transition-state theory on optB88-vdW//r2SCAN+rVV10 gives the reaction Ru(EtCp)(dmpd) → Ru(EtCp)* + dmpd* (Ru(EtCp)(dmpd) = (2,4-dimethylpentadienyl)(ethylcyclopentadienyl)ruthenium) at a full inhibitor layer of trimethoxy(propyl)silane (bound by Si(nPr)(OMe)3 → SiC5H13O2* + CH3O*; 1.7 per nm²) on clean TiN (100) facet (1.78 nm² periodic slab, gas held at 10 Pa) (remark: not checked against measurements; a structure isn't fully relaxed; from a constrained structure, not a true saddle; its electronic state is in doubt; the final products' energy is unknown; with estimated vibrations) a lg(r_net / s⁻¹) per site, competing pathways excluded, T = 150 °C of -53.0, a lg(r_net / s⁻¹) per site, competing pathways excluded, T = 250 °C of -43.1 and a lg(r_net / s⁻¹) per site, competing pathways excluded, T = 350 °C of -36.4.
RPBE ΔSCF on r2SCAN+rVV10 geometries gives a surface Ru atom (bonded to H, 6 Al and 4 Ru, and to S of the adsorbate; 0.2 Å above the adsorbate-free surface's top heavy atom) beside reacted MeSH (split into CH3S (on Ru) and H (on Ru)) on bare RuAl(110) (coverage 1.00 per nm²) (remark: its lab check passed, but had no case like this; other products may be lower) a Ru 3d5/2 BE shift from the substrate signal of 0.42 eV.
DFT (r2SCAN) predicts that the bound H–vacancy pair, with the vacancy on the Al site, in tetragonal CuAl2 [I4/mcm] (H in 2-fold Al coordination) has a closest H-Al contact of 1.71 Å, a shortest distance from H to the ideal lattice position of a remaining Al atom of 1.57 Å and a distance from H to the nearest Al vacancy of 2.0 Å.
ωB97M-V/SMD//B3LYP-D4 gives the attack of H3PO4 on Si(OH)3-OAl(OH)2(H2O) (a cluster representing aluminum silicate) that breaks the Si–O bond in water (3 additional explicit H₂O, etchant at 1 mol L⁻¹, associative reaction path) (remark: this method missed its lab check; includes the metal's uptake of water; the metal may hold too few waters; forms with a further bridge, which can be much lower, were left out) an electronic energy of the product complex relative to the isolated reactants of -75.3 kJ mol⁻¹.